| Compound | Symmetry | System | Method | Result |
|---|---|---|---|---|
| cubic NbV4Co | F-43m | - | r2SCAN | unit-cell edge length a 6.962 Å; calculated density 6.999 g/cm3; mean NN distance 2.586 Å |
| trigonal Ta3CrAl2C2 | P3m1 | biaxially strained by +3% in the (0001) plane | r2SCAN | unit-cell edge length a 3.127 Å; unit-cell edge length c 13.19 Å; calculated density 10.00 g/cm3; mean NN distance 2.287 Å; shortest Cr nearest-neighbour distance 2.024 Å; maximum first-shell bond length around chromium 2.024 Å |
| trigonal InGa3Sb2As2 | P3m1 | +2.4% axial strain in the [1-100] direction | r2SCAN | unit-cell edge length a 4.305 Å; unit-cell edge length c 14.01 Å; calculated density 5.385 g/cm3; mean NN distance 2.577 Å; shortest Sb nearest-neighbour distance 2.625 Å; maximum first-shell bond length around antimony 2.742 Å |
| monoclinic Nb2Mo5 | C2/m | biaxially strained by -3% in the (001) plane | r2SCAN | unit-cell edge length a 9.803 Å; cell parameter along the b axis 3.094 Å; unit-cell edge length c 7.312 Å; calculated density 10.07 g/cm3; mean NN distance 2.680 Å; shortest Mo nearest-neighbour distance 2.651 Å |
| monoclinic In4GaAlAs6 | Cm | - | r2SCAN | unit-cell edge length a 18.41 Å; cell parameter along the b axis 4.211 Å; unit-cell edge length c 8.423 Å; calculated density 5.254 g/cm3; mean NN distance 2.558 Å; cell angle beta (conventional cell) 103.2 ° |
| ZrCoZn5 | P4/mmm | -0.8% biaxial strain in the (001) plane | r2SCAN | unit-cell edge length a 4.149 Å; unit-cell edge length c 6.314 Å; calculated density 7.290 g/cm3; mean NN distance 2.537 Å; shortest Co nearest-neighbour distance 2.429 Å; maximum first-shell bond length around cobalt 2.429 Å |
| monoclinic bismuth disulfide (BiS2) | C2/m | +1.6% axial strain in the [001] direction | r²SCAN+D3(BJ) | unit-cell edge length a 15.84 Å; cell parameter along the b axis 4.009 Å; unit-cell edge length c 11.59 Å; calculated density 6.232 g/cm3; mean NN distance 2.430 Å; shortest Bi nearest-neighbour distance 2.609 Å |
| trigonal La6Co2Pd | P-31m | ordered P-31m structure with 67% unlike-atom pairs | r2SCAN | unit-cell edge length a 7.130 Å; unit-cell edge length c 6.771 Å; calculated density 5.891 g/cm3; mean NN distance 2.777 Å |
| cubic La2FeScSe6 | Fm-3m | at 1 GPa | PBEsol | unit-cell edge length a 9.659 Å; calculated density 6.284 g/cm3; mean NN distance 2.550 Å; shortest Fe nearest-neighbour distance 2.306 Å; maximum first-shell bond length around iron 2.306 Å; volumetric strain -1.178 % |
| trigonal Ba2SrAl2SnO9 | P-3m1 | biaxially strained by +1.5% in the (0001) plane | r2SCAN | unit-cell edge length a 5.682 Å; unit-cell edge length c 6.781 Å; calculated density 5.947 g/cm3; mean NN distance 2.116 Å; shortest O nearest-neighbour distance 1.937 Å; maximum first-shell bond length around oxygen 2.077 Å |
| monoclinic TaW3S5Se3 | Cm | - | r²SCAN+D3(BJ) | unit-cell edge length a 25.71 Å; cell parameter along the b axis 3.260 Å; unit-cell edge length c 5.646 Å; calculated density 8.118 g/cm3; mean NN distance 2.441 Å; cell angle beta (conventional cell) 102.4 ° |
| monoclinic B6As5Sb | Pm | biaxially strained by -3% in the (100) plane | HSE06 | unit-cell edge length a 6.006 Å; cell parameter along the b axis 3.325 Å; unit-cell edge length c 8.149 Å; calculated density 5.727 g/cm3; mean NN distance 2.032 Å; shortest As nearest-neighbour distance 2.007 Å |
| triclinic Cd3ZnTe2Se2 | P1 | - | PBEsol | unit-cell edge length a 6.183 Å; cell parameter along the b axis 6.189 Å; unit-cell edge length c 7.531 Å; calculated density 5.750 g/cm3; mean NN distance 2.573 Å |
| monoclinic InCuO | P2_1/m | - | r2SCAN | unit-cell edge length a 6.226 Å; cell parameter along the b axis 5.662 Å; unit-cell edge length c 6.389 Å; calculated density 6.285 g/cm3; mean NN distance 2.001 Å; cell angle beta (conventional cell) 114.2 ° |
| monoclinic Ta2Nb2CN3 | Cm | -2% axial strain in the [100] direction | r2SCAN | unit-cell edge length a 11.98 Å; cell parameter along the b axis 3.009 Å; unit-cell edge length c 5.183 Å; calculated density 11.73 g/cm3; mean NN distance 2.176 Å; shortest Ta nearest-neighbour distance 2.165 Å |
| monoclinic Pt7Ni3 | C2/m | FM ordering | r2SCAN | unit-cell edge length a 13.85 Å; cell parameter along the b axis 3.859 Å; unit-cell edge length c 5.405 Å; calculated density 18.12 g/cm3; mean NN distance 2.646 Å; cell angle beta (conventional cell) 102.0 ° |